Calculated properties

We ran DFT (PBEsol) on In-site Sc (Sc_In) in Ga₃InO₆ (R3) (substituted fraction x = 1/4) and found that its lattice parameter a is 5.123 angstrom, its cell parameter along the c axis is 13.69 angstrom, its average of the 6 shortest interatomic distances from the doping site is 2.121 angstrom and its volumetric strain based on volume per atom is -0.542 %.

We ran DFT (PBEsol) on a (112̄0)-oriented surface of NiPd (R3̄m) (film thickness 9.4 Å) and found that its DOS near EF (about ±0.2 eV) is 1.734 states/eV per atom, its spin polarization near the Fermi level is -83.80 % and its maximum local spin moment is 0.916 μ_B.